Calculated properties

We ran transition-state theory on optB88-vdW//r2SCAN+rVV10 on the reaction PH3 → PH2* + H* on OH-terminated amorphous Al2O3 (7.2 OH nm⁻²) (1.11 nm² periodic slab, gas held at 10 Pa) (remark: r2SCAN+rVV10 missed its lab check on sticking probabilities; includes a surface proton's move; one patch of a glass that a learned potential made; the product can fall back, so it assumes a further step that takes 1 s; the slab has a lower form; with estimated vibrations) and found that its log10 of the net rate per site in s⁻¹ at 150 °C, for this reaction in the absence of competing ones is -26.8, its log10 of the net rate per site in s⁻¹ at 250 °C, for this reaction in the absence of competing ones is -23.8, its log10 of the net rate per site in s⁻¹ at 350 °C, for this reaction in the absence of competing ones is -21.7 and its log10 of the net rate per site in s⁻¹ at 450 °C, for this reaction in the absence of competing ones is -20.1.
We ran transition-state theory on optB88-vdW//r2SCAN+rVV10 on the reaction Mo(NMe2)3* + H2 → MoH(NMe2)2* + HNMe2 on amorphous SiO2 with 4.1 OH per nm², carrying the product of O-H* + Mo(NMe2)4 → O-Mo(NMe2)3* + HNMe2 (1.45 nm² cell, gas at 10 Pa) (remark: not checked against measurements; a structure isn't fully relaxed; one patch of a glass that a learned potential made; the adsorbed molecule has a nearly broken bond; the slab has a lower form) and found that its log10 of the net rate per site in s⁻¹ at 150 °C, for this reaction in the absence of competing ones is -9.6, its log10 of the net rate per site in s⁻¹ at 250 °C, for this reaction in the absence of competing ones is -7.2, its log10 of the net rate per site in s⁻¹ at 350 °C, for this reaction in the absence of competing ones is -5.6 and its log10 of the net rate per site in s⁻¹ at 450 °C, for this reaction in the absence of competing ones is -4.4.
We ran transition-state theory on optB88-vdW//r2SCAN+rVV10 on the reaction [C2H3O2]* + Hf(NMe2)4 → NMe2* + [C2H3O2]Hf(NMe2)3* (Hf(NMe2)4 = tetrakis(dimethylamido)hafnium) at a full inhibitor layer of acetic acid (bound by AcOH → C2H3O2* + ½ H2; 7.6 per nm²) on bare Ru(0001) (1.57 nm² cell, gas at 10 Pa) (remark: not checked against measurements; from a constrained structure, not a true saddle; its electronic state is in doubt; the final products' energy is unknown; with estimated vibrations) and found that its log10 of the net rate per site in s⁻¹ at 150 °C, for this reaction in the absence of competing ones is -59.3, its log10 of the net rate per site in s⁻¹ at 250 °C, for this reaction in the absence of competing ones is -49.2 and its log10 of the net rate per site in s⁻¹ at 350 °C, for this reaction in the absence of competing ones is -42.4.
We ran transition-state theory on r2SCAN+rVV10 on the reaction N-[C3H7Cl2Si]* + HfCl4 → N-HfCl3* + [C3H7Cl2Si]Cl at a full inhibitor layer of trichloro(propyl)silane (bound by Si(nPr)Cl3 + H* → SiC3H7Cl2* + HCl; 2.6 per nm²), less one molecule per cell, on amorphous Si3N4 with 4.3 NH2 and 4.3 NH per nm² (1.16 nm² cell, gas at 10 Pa) (remark: not checked against measurements; an unconfirmed saddle; its edge-sharing tetrahedra may be unusually reactive; one patch of a glass that a learned potential made; the slab has a lower form; with estimated vibrations) and found that its log10 of the net rate per site in s⁻¹ at 150 °C, for this reaction in the absence of competing ones is -13.5, its log10 of the net rate per site in s⁻¹ at 250 °C, for this reaction in the absence of competing ones is -11.3 and its log10 of the net rate per site in s⁻¹ at 350 °C, for this reaction in the absence of competing ones is -9.7.
When the reaction [C2H3O2]* + Mo(cht)(CO)3 → [C2H3O2]Mo(cht)(CO)2* + CO (Mo(cht)(CO)3 = tricarbonyl(cycloheptatriene)molybdenum) at a full inhibitor layer of acetic acid (bound by AcOH → C2H3O2* + ½ H2; 7.4 per nm²) on clean W(110) (1.48 nm² periodic slab, gas held at 10 Pa) is calculated with transition-state theory on r2SCAN+rVV10 (remark: not checked against measurements; an unconfirmed saddle; with estimated vibrations), the log10 of the net rate per site in s⁻¹ at 150 °C, for this reaction in the absence of competing ones is -16.1, the log10 of the net rate per site in s⁻¹ at 250 °C, for this reaction in the absence of competing ones is -14.0 and the log10 of the net rate per site in s⁻¹ at 350 °C, for this reaction in the absence of competing ones is -12.4.
When the reaction O-H* + Hf(MeCp)2Me(OMe) → O-Hf(MeCp)2(OMe)* + CH4 (Hf(MeCp)2Me(OMe) = methoxo(methyl)bis(methylcyclopentadienyl)hafnium) at a full inhibitor layer of acetylacetone (enol) (bound by Hacac + OH* → C5H7O2* + H2O; 3.3 per nm²) on amorphous HfO2 with 6.7 OH per nm² (1.19 nm² cell, gas at 10 Pa) is calculated with transition-state theory on rev-vdW-DF2//r2SCAN+rVV10 (remark: not checked against measurements; a higher saddle may lie on the way; a spectator ligand has slipped on or left its metal; a surface atom is drawn up, over an unknown barrier; an unconfirmed saddle; one patch of a glass that a learned potential made; the separated products may be too high; with estimated vibrations), the log10 of the net rate per site in s⁻¹ at 150 °C, for this reaction in the absence of competing ones is -29.8, the log10 of the net rate per site in s⁻¹ at 250 °C, for this reaction in the absence of competing ones is -25.1 and the log10 of the net rate per site in s⁻¹ at 350 °C, for this reaction in the absence of competing ones is -21.8.